DFT results

With r²SCAN's bands and phonons, by Fröhlich's formula, we obtain for MnAlSi [I4mm] a Fröhlich coupling α of the more strongly coupled carrier, with r2SCAN's phonons of 0.5.